Compound; Space group; System; Theory; Volume [Å³/atom]
KMg4PAs2; P4/mmm; -; DFT (r2SCAN); 24.7
tetragonal Nb4CoNi3Ge4; No. 121; -; DFT (r2SCAN); 14.2
rhombohedral Sc4Pt2PdNi; No. 166; pressure: 8 GPa; DFT (r2SCAN); 16.4
tetragonal MnIrCoAl; No. 129; -; SevenNet-0 (machine-learned potential); 13.1